First-principles data

Crystal; Symmetry; Functional; Remark; Result
scheelite CrErO4; -; r2SCAN+U; -; net magnetic moment excluding 4f moments 0.00 μB per formula unit
NdTiGe; P4/nmm; r2SCAN; -; "net magnetic moment excluding 4f moments 1.64 μB per formula unit; magnetization excluding 4f moments 0.28 T; percentage spin polarisation at EF without 4f moments -21"
Cr2Er2C3; C2/m, No. 12; r2SCAN; -; net magnetic moment excluding 4f moments 0.00 μB per formula unit
CoPrSi; P4/nmm, No. 129; r2SCAN; -; net magnetic moment excluding 4f moments 0.00 μB per formula unit
PaSm2Na2S6; C2/m, No. 12; r2SCAN+rVV10; -; "net magnetic moment excluding 4f moments 1 μB per formula unit; magnetization excluding 4f moments 0.042 T"
double perovskite ReDyBa2O6; -; r2SCAN; -; net magnetic moment excluding 4f moments 0.00 μB per formula unit
Cu3SmSrRaO6; P4mm, No. 99; r2SCAN; -; net magnetic moment excluding 4f moments 0.00 μB per formula unit
LiNd2OsO6; P21/c; r2SCAN; -; net magnetic moment excluding 4f moments 0.00 μB per formula unit
PrMg2Ni9; R-3m; r2SCAN; -; "net magnetic moment excluding 4f moments 3.24 μB per formula unit; magnetization excluding 4f moments 0.24 T; percentage spin polarisation at EF without 4f moments -51"
VNd7O4Se8; Pbam, No. 55; r2SCAN; -; "net magnetic moment excluding 4f moments 2 μB per formula unit; magnetization excluding 4f moments 0.051 T"
NiNdB5O10; P2_1/c, No. 14; r2SCAN+U; -; "net magnetic moment excluding 4f moments 2 μB per formula unit; magnetization excluding 4f moments 0.15 T"
CrTb8Te13Cl; Cmc2_1, No. 36; r2SCAN+rVV10; -; "net magnetic moment excluding 4f moments 2.99 μB per formula unit; magnetization excluding 4f moments 0.053 T; percentage spin polarisation at EF without 4f moments 20"
double perovskite RuHoSr2O6; -; r2SCAN; -; net magnetic moment excluding 4f moments 0.00 μB per formula unit
CuNd2Ge2O8; Cm, No. 8; r2SCAN+U; -; net magnetic moment excluding 4f moments 0.00 μB per formula unit
Er3Fe5O12; Ia-3d; r2SCAN+U; -; "net magnetic moment excluding 4f moments 5 μB per formula unit; magnetization excluding 4f moments 0.25 T"
NiTm2BaO5; Pnma, No. 62; r2SCAN+U; -; net magnetic moment excluding 4f moments 0.00 μB per formula unit
K2Sm2USe6; C2/m; r2SCAN+rVV10; -; net magnetic moment excluding 4f moments 0.00 μB per formula unit
CoErSi; Pnma, No. 62; r2SCAN; -; net magnetic moment excluding 4f moments 0.00 μB per formula unit
Tb2Co2Al; Immm; r2SCAN; -; net magnetic moment excluding 4f moments 0.00 μB per formula unit
TaCu2SmSr2O8; P4/mmm, No. 123; r2SCAN+U; -; net magnetic moment excluding 4f moments 0.00 μB per formula unit
Dy2Co12P7; P-6; r2SCAN; -; "net magnetic moment excluding 4f moments 9.13 μB per formula unit; magnetization excluding 4f moments 0.43 T; percentage spin polarisation at EF without 4f moments 76"
Bi3Pr4; I-43d, No. 220; r2SCAN+rVV10; -; "net magnetic moment excluding 4f moments 2.37 μB per formula unit; magnetization excluding 4f moments 0.12 T; percentage spin polarisation at EF without 4f moments -17"
MnErO3; Pnma, No. 62; r2SCAN+U; -; "net magnetic moment excluding 4f moments 4 μB per formula unit; magnetization excluding 4f moments 0.84 T"
Er10Mn13C18; I-43m; r2SCAN; -; "net magnetic moment excluding 4f moments 4.87 μB per formula unit; magnetization excluding 4f moments 0.11 T; percentage spin polarisation at EF without 4f moments 45"
Th2Zn17-type Sm2Fe15Al2; R-3m; r2SCAN; -; "net magnetic moment excluding 4f moments 36.91 μB per formula unit; magnetization excluding 4f moments 1.59 T; percentage spin polarisation at EF without 4f moments -51"
perovskite-type Rh3SmB; -; r2SCAN; -; "net magnetic moment excluding 4f moments 0.58 μB per formula unit; magnetization excluding 4f moments 0.092 T; percentage spin polarisation at EF without 4f moments -8"
BiPm6O12; R-3, No. 148; r2SCAN; 4f levels left out; "net magnetic moment excluding 4f moments 1 μB per formula unit; magnetization excluding 4f moments 0.040 T; percentage spin polarisation at EF without 4f moments -100"
CrTbO4; I4_1/a, No. 88; r2SCAN+U; -; net magnetic moment excluding 4f moments 0.00 μB per formula unit
CuPr2O4; Cmce, No. 64; r2SCAN+U; -; net magnetic moment excluding 4f moments 0.00 μB per formula unit
MnTbO3; Pnma, No. 62; r2SCAN+U; -; "net magnetic moment excluding 4f moments 4 μB per formula unit; magnetization excluding 4f moments 0.82 T"
USm2S5; Pnma, No. 62; r2SCAN; -; "net magnetic moment excluding 4f moments 2 μB per formula unit; magnetization excluding 4f moments 0.13 T"
GaCoDy3Se7; P6_3, No. 173; r2SCAN; -; net magnetic moment excluding 4f moments 0.00 μB per formula unit